Computed values

Calculations on Zr2TiFe3 (R-3m) with r2SCAN (remark: doubtful; without LO-TO splitting) yield an ω_max(Γ) of 323 cm⁻¹. Calculations on tetragonal Ti2Rh (No. 139) (-1.2% biaxial strain in the (001) plane) with HSE06 (remark: without LO-TO splitting) yield an ω_max(Γ) of 370 cm⁻¹. Calculations on TiPtAu (I4mm) with MACE-MPA-0 (machine-learned potential) (remark: without LO-TO splitting) yield an ω_max(Γ) of 216 cm⁻¹. With PBEsol, we obtain for trigonal B3PAsSb (No. 156) (-0.75% biaxial strain in the (0001) plane) (remark: without LO-TO splitting) an ω_max(Γ) of 781 cm⁻¹.